rhombohedral In₂GaAlS₆ in R3 was studied in PBEsol, where its hole mass (harmonic mean over directions) equals 0.639 m_e.
monoclinic ordered Sn₀.₀₆₂₅Si₀.₄₃₇₅Ge₀.₅ in Cm was studied in MACE-MPA-0 (machine-learned potential), where its elastic Debye temperature equals 352.9 K.
Within LDA, rhombohedral Ga₇CCl₁₂ in R3̄ (at 8 GPa) is found to have a volume of 17.2 Å³/atom.
Within PBE, Ca4PSbO in I4mm (-0.8% biaxial strain in the (001) plane) is found to have a hole mass (harmonic mean over directions) of 0.343 m_e, an energy relative to the unstrained cell of 1.306 meV/atom and a mean in-plane stress, positive in tension of -1.009 GPa.
orthorhombic LiFe₂Ga₃O₈ in Pmna was studied in r2SCAN, where its largest spin moment on one atom equals 4.140 μB.
Within PBE, tetragonal Pb₂MnHgO₄ in P4/mmm (at 2.5 GPa) is found to have a hole mass (harmonic mean over directions) of 0.303 m_e and a largest spin moment on one atom of 2.544 μB.
Within PBE+D3(BJ), hexagonal SbTaP₂I₂ in P6̄m2 (at 1 GPa) is found to have a change in volume of -2.612 %.
Within PBEsol, MoSnO4 in Pmn21 is found to have a density of states within about 0.4 eV of the Fermi level of 0.226 states/eV per atom, a spin polarisation near the Fermi level of 53.70 % and a largest spin moment on one atom of 1.715 μB.
Within AM05, monoclinic ZnMnS₂ in Cm is found to have a magnetic moment of 0.00 μB/atom.
Within GFN1-xTB (tight binding), rhombohedral ordered Sn₀.₂Si₀.₈C in R3m ([11̄00]–[0001] shear strain: +2.25%) is found to have an electron effective mass of 0.67 m_e.
Zn2BNbAs4 in I-4 was studied in PET-MAD-S 1.6 (machine-learned potential), where its volume equals 20.7 Å³/atom.
Within PBEsol, rhombohedral InScO₃ in R3̄c is found to have a lattice constant a of 5.507 Å, a lattice constant c of 14.00 Å, a density of 5.629 g/cm³ and a mean distance to the nearest neighbour of 2.055 Å.
tetragonal W₇Ru in P4̄m2 was studied in PET-OMat-S (machine-learned potential), where its lowest optical phonon at the zone centre (negative if imaginary) equals 90.11 cm⁻¹.
Within PBEsol, In4PAs3 in Amm2 is found to have a formation energy of -0.19 eV/atom.
wurtzite zinc oxide in P6₃mc ([11̄00]–[0001] shear strain: +5.4%) was studied in PBE, where its energy relative to the unstrained cell equals 4.157 meV/atom and its shear stress equals 1.983 GPa.
Within revPBE, monoclinic Ti₂NbN₃ in C2/m ([010]–[100] shear strain: +3.6%) is found to have a density of states within about 0.4 eV of the Fermi level of 0.421 states/eV per atom.